* Ti2Pt2In, (100)-oriented film, thickness ≈ 7 Å, indices referred to the ordered cell, Au substituted for the outermost Pt: LDA work function 4.60 eV
* manganese aluminum (101) (P4/mmm), film thickness 12.8 Å: r²SCAN work function 4.69 eV
* IrRhAl4, (010)-oriented film, thickness ≈ 7 Å, indices referred to the ordered cell, Ni substituted for the outermost Al: r²SCAN (remark: doubtful) work function 4.64 eV
* ZrPtZn2 (110) (F-43m), film thickness 6.7 Å: r²SCAN work function 4.08 eV
* ZnAl3 (C2/m), (010) surface, 4.2 Å film: LDA work function 4.40 eV
* Zr3RhCo2Ga3 (P-62m), (10-10) surface, 12.0 Å film: GGA-PBEsol work function 4.03 eV
* Ba2Pd6GaAl (R-3), (11-20) surface, 10.0 Å film: HISS work function 3.51 eV
* Zr2RhAu6 (010) (C2/m), film thickness 3.8 Å: r2SCAN+SOC work function 4.75 eV
* Y4PdAg2Ga (10-10) (R-3m), film thickness 4.3 Å: HISS work function 3.08 eV
* Au3Cu2 (C2/m), (001) surface, 13.4 Å film: HSE work function 4.76 eV
* PdAuNiSn2 (11-20) (P3m1), film thickness 6.6 Å: LDA work function 4.60 eV
* ruthenium monoboride, (10-10)-oriented film, thickness ≈ 12 Å, Ga substituted for the outermost B: GGA-PBEsol work function 4.17 eV
* Zr2TiN (100) (Immm), film thickness 8.2 Å: LDA work function 3.12 eV
* Ti2Ga3 (110) (P4/m), film thickness 13.2 Å: r²SCAN work function 3.76 eV
* TaNb2WC4 (11-20) (R3m), film thickness 6.3 Å: HSE work function 4.14 eV
* TaW3 (Immm), (010) surface, 9.0 Å film: HISS+SOC work function 4.94 eV
* LiYbCu2P2 (P-3m1), (10-10) surface, 6.8 Å film: HSE work function 5.02 eV
* ZrAg4, (001)-oriented film, ~14 Å thick ({110} of the parent cubic lattice), outermost Ag replaced by Au: r²SCAN work function 3.89 eV
* Zr3Fe2Au, (101)-oriented film, ca. 9 Å thick, in the ordered crystal's own setting: HSE work function 3.64 eV
* IrBi2 (001) (C2/m), film thickness 11.7 Å: MGGAC work function 4.06 eV
* AuAg2Sn (I-4m2), (100) surface, 6.5 Å film: HISS work function 4.33 eV
* VW3N4 (100) (Imm2), film thickness 7.1 Å: r2SCAN+SOC work function 4.60 eV
* Ru2NiCu (110) (P4/mmm), film thickness 5.4 Å: HSE work function 4.75 eV
* MgLaIrGe2, (100)-oriented film, thickness ≈ 12 Å, Sc substituted for the outermost La: GGA-PBEsol work function 3.93 eV
* PdAgF4 (100) (C2/m), film thickness 10.7 Å: SOGGA work function 6.29 eV
* PdGeBi (100) (C2/m), film thickness 17.5 Å: GGA-PBEsol work function 4.22 eV
* nickel phosphorus triselenide (C2/m), 2D slab, thickness of 2 layers: rVV10 (remark: not the ground state) work function 5.07 eV
* Rh5Ni4 (101) (I4/mmm), film thickness 6.6 Å: GGA-PBEsol work function 5.00 eV
* Zr3VS8 (R-3m), 2D slab, thickness of 2 layers: PBEsol+SOC work function 5.94 eV
* CaMnSb2 (100) (P4/nmm), film thickness 4.3 Å: r²SCAN (remark: not the ground state; doubtful) work function 4.08 eV
* Ti2Si (100) (I4/mcm), film thickness 12.2 Å: GGA-PBEsol work function 3.08 eV
* Rh2Pt (100) (I4/mmm), film thickness 4.1 Å: GGA-PBEsol work function 4.84 eV